Calculated properties

1,3-cyclohexadiene adsorbed on Mo(110), chd: 1,3-cyclohexadiene by optB88-vdW//rev-vdW-DF2 (remark: the same calculation in rev-vdW-DF2 missed its lab check on binding energies) -> adsorption Gibbs free energy ΔG_ads(T, p) at T = 200 °C and p = 10 Pa, harmonic approximation -1.16 eV, adsorption Gibbs free energy ΔG_ads(T, p) at T = 300 °C and p = 10 Pa, harmonic approximation -0.88 eV, adsorption Gibbs free energy ΔG_ads(T, p) at T = 400 °C and p = 10 Pa, harmonic approximation -0.60 eV
SiH3Cl surface species on tetragonal MoSi2(110) with Mo and Si in the outermost layer by rev-vdW-DF2 (remark: this method missed its lab check on binding energies) -> adsorption Gibbs free energy ΔG_ads(T, p) at T = 200 °C and p = 10 Pa, harmonic approximation -0.40 eV, adsorption Gibbs free energy ΔG_ads(T, p) at T = 300 °C and p = 10 Pa, harmonic approximation -0.16 eV, adsorption Gibbs free energy ΔG_ads(T, p) at T = 400 °C and p = 10 Pa, harmonic approximation 0.08 eV
AlF adsorbed on Ru(0001) by rev-vdW-DF2 (remark: this method missed its lab check on binding energies) -> adsorption Gibbs free energy ΔG_ads(T, p) at T = 200 °C and p = 10 Pa, harmonic approximation -1.76 eV, adsorption Gibbs free energy ΔG_ads(T, p) at T = 300 °C and p = 10 Pa, harmonic approximation -1.53 eV, adsorption Gibbs free energy ΔG_ads(T, p) at T = 400 °C and p = 10 Pa, harmonic approximation -1.31 eV
C(CHCH3)CHCHCHCH ring adsorbed on Ir(211) by optB88-vdW//rev-vdW-DF2 (remark: the same calculation in rev-vdW-DF2 missed its lab check on binding energies) -> adsorption Gibbs free energy ΔG_ads(T, p) at T = 200 °C and p = 10 Pa, harmonic approximation -2.30 eV, adsorption Gibbs free energy ΔG_ads(T, p) at T = 300 °C and p = 10 Pa, harmonic approximation -1.99 eV, adsorption Gibbs free energy ΔG_ads(T, p) at T = 400 °C and p = 10 Pa, harmonic approximation -1.69 eV
N2H4 adsorbed on Rh(211) by rev-vdW-DF2 (remark: this method missed its lab check on binding energies) -> adsorption Gibbs free energy ΔG_ads(T, p) at T = 200 °C and p = 10 Pa, harmonic approximation -0.51 eV, adsorption Gibbs free energy ΔG_ads(T, p) at T = 300 °C and p = 10 Pa, harmonic approximation -0.26 eV, adsorption Gibbs free energy ΔG_ads(T, p) at T = 400 °C and p = 10 Pa, harmonic approximation -0.01 eV
CO/C49-TiSi2(021) (Si-terminated, a < c < b) by rev-vdW-DF2 (remark: this method missed its lab check on binding energies) -> adsorption Gibbs free energy ΔG_ads(T, p) at T = 200 °C and p = 10 Pa, harmonic approximation 0.03 eV, adsorption Gibbs free energy ΔG_ads(T, p) at T = 300 °C and p = 10 Pa, harmonic approximation 0.25 eV, adsorption Gibbs free energy ΔG_ads(T, p) at T = 400 °C and p = 10 Pa, harmonic approximation 0.48 eV
CH3CHCH2 adsorbed on Co/Si-terminated CoSi(100) by rev-vdW-DF2 (remark: this method missed its lab check on binding energies) -> adsorption Gibbs free energy ΔG_ads(T, p) at T = 200 °C and p = 10 Pa, harmonic approximation -0.01 eV, adsorption Gibbs free energy ΔG_ads(T, p) at T = 300 °C and p = 10 Pa, harmonic approximation 0.25 eV, adsorption Gibbs free energy ΔG_ads(T, p) at T = 400 °C and p = 10 Pa, harmonic approximation 0.51 eV